HSE06 run on Zr2InN MAX phase, uniaxial strain ∥ [0001]: +1.5%, transverse dimensions constant finished: N(E) within ~0.2 eV of EF = 0.337 states/eV per atom, energy difference ΔE with respect to the unstrained lattice = 2.865 meV/atom, axial stress under uniaxial loading (tensile positive) = 3.380 GPa
evGW0@r2SCAN run on BaCN2 [R-3m], -0.5% biaxial strain parallel to (0001) finished: theoretical band-gap energy = 4.7 eV
GGA-PBEsol run on SrCaMgPBi [Cmc21] finished: directionally averaged hole effective mass (harmonic mean) = 0.291 m₀, G_VRH = 23.94 GPa, Hill Young's modulus EH = 59.43 GPa, highest Γ-point phonon frequency of the simulation cell = 303.0 cm^-1, νH = 0.241, vL (polycrystal) = 3.916 km/s
r²SCAN run on MgWO4 [Cmcm] finished: mass density = 5.713 g/cm3, ⟨dNN⟩ = 1.826 Å, a = 5.773 Å, cell parameter along the b axis = 8.635 Å, unit-cell parameter c = 6.348 Å, mean W-site bond distance (CN = 4) = 1.790 Å [measured: MgWO4 (P2/c): density = 6.89 g/cm³]
r²SCAN run on LiTaIrAl [F-43m] finished: directionally averaged hole effective mass (harmonic mean) = 0.299 m₀
vdW-DF-C09 run on AlInGa4P4Sb2 [P1] finished: alloy formation enthalpy from the Cm parent compounds InGa2P2Sb and AlGa2P2Sb = 1.925 meV/atom
GGA-PBEsol run on RuGe2 [Pnnm] finished: lowest zone-center optical phonon frequency (negative if imaginary) = -77.23 cm^-1
LDA run on RbNa2H3 [Immm] (remark: without LO-TO splitting) finished: highest Γ-point phonon frequency = 950 cm^-1